First-principles data

Ru₄Ir (space group R3̄m, No. 166), (101̄1) facet, 4.6 Å film | BEEF-vdW | work function φ: 5.2 eV
Ca₃InO (space group P6₃/mmc, No. 194), (112̄0) facet, 13.7 Å film | PBEsol | work function φ: 3.3 eV
ScIBr (space group P2₁/m, No. 11), nanosheet, 2 layers | rVV10 | work function φ: 3.5 eV
PtNi5 (space group P4/mmm), (110) surface, 7.3 Å film | PBEsol | work function φ: 5.2 eV